DFT results

La2Ag3In (Cm) by DFT (r2SCAN) → average of the 16 shortest interatomic distances from the La site 3.563 Å
La2Zn3Al (Cm, no. 8) by DFT (r2SCAN) → average of the 16 shortest interatomic distances from the La site 3.441 Å